Q: What does rev-vdW-DF2 give for CH3CH2C/C54-TiSi2(131) (Si/Ti-terminated, axis convention a < b < c)?
A: The shortest interfacial C–Si bond, adsorbate C to surface Si is 1.84 angstrom, the shortest interfacial C–Ti bond, adsorbate C to surface Ti is 2.38 angstrom, the d_C–C of the adsorbed species is 1.53 angstrom and the longest C–H bond in the adsorbed species is 1.12 angstrom.

Task: estimate the rev-vdW-DF2 result for CH2CCHC(CH2)O on a NiSi(010) surface terminated by both Ni and Si atoms (indexed with b < a < c).
Answer: shortest interfacial C–Si bond, adsorbate C to surface Si 1.92 angstrom, shortest interfacial C–Ni bond, adsorbate C to surface Ni 2.16 angstrom, shortest interfacial O–Si bond, adsorbate O to surface Si 1.71 angstrom, maximum C–C bond distance in the adsorbate 1.50 angstrom and r(C–O) within the adsorbate 1.39 angstrom

Task: estimate the rev-vdW-DF2 result for CH3C(CH)NH adsorbed on the Si-terminated CoSi2(111) surface.
Answer: shortest interfacial C–Si bond, adsorbate C to surface Si 1.94 angstrom, shortest interfacial C–Co bond, adsorbate C to surface Co 2.04 angstrom, shortest interfacial N–Si bond, adsorbate N to surface Si 1.83 angstrom, r(C–H) within the adsorbate 1.10 angstrom, maximum C–C bond distance in the adsorbate 1.50 angstrom and r(C–N) within the adsorbate 1.33 angstrom

Q: What does rev-vdW-DF2 give for CH2C(CH)CH2 on tetragonal MoSi2(112) with Si termination?
A: The shortest interfacial C–Si bond, adsorbate C to surface Si is 1.85 angstrom, the shortest interfacial C–Mo bond, adsorbate C to surface Mo is 2.48 angstrom, the longest C–H bond in the adsorbed species is 1.10 angstrom and the maximum C–C bond distance in the adsorbate is 1.48 angstrom.

Q: What does rev-vdW-DF2 give for CH2C adsorbed on the Si-terminated NiSi2(111) surface?
A: The shortest interfacial C–Si bond, adsorbate C to surface Si is 1.95 angstrom, the shortest interfacial C–Ni bond, adsorbate C to surface Ni is 2.03 angstrom, the d_C–C of the adsorbed species is 1.51 angstrom and the r(C–H) within the adsorbate is 1.10 angstrom.